DFT results

* Al₂O₆Se in Pnnm: r²SCAN calculated direct band gap 3.47 eV
* CrMgN₄Sr₂ in Pmmn, p-type conduction: HSE06 + SOC thermopower at 600 K for a doping level of 1e+18 cm⁻³ 748 μV K⁻¹, thermopower at 600 K for a doping level of 1e+19 cm⁻³ 550 μV K⁻¹, thermopower at 600 K for a doping level of 1e+20 cm⁻³ 354 μV K⁻¹, thermopower at 600 K for a doping level of 1e+21 cm⁻³ 174 μV K⁻¹